Calculated properties

SnRb2Te5 (110) surface [I4/mcm], outermost layer a half-occupied layer of Rb, subsurface Te, from the bulk band edges by r2SCAN+rVV10 → ionization energy 3.28 eV
β-indium monoselenide (0001) surface [P6_3/mmc], outermost layer Se, subsurface In, from the bulk band edges by HSE06 hybrid DFT → ionization energy 5.74 eV